Calculated properties

With r2SCAN+rVV10 and r2SCAN, we obtain for SrCuScTe₂Se [Cmcm] a frequency of the strongest IR mode of 157 cm⁻¹, a band strength A of the most intense IR absorption of 482 km/mol, a sum of IR intensities of 1970 km/mol and a maximum polar LO phonon wavenumber of 252 cm⁻¹.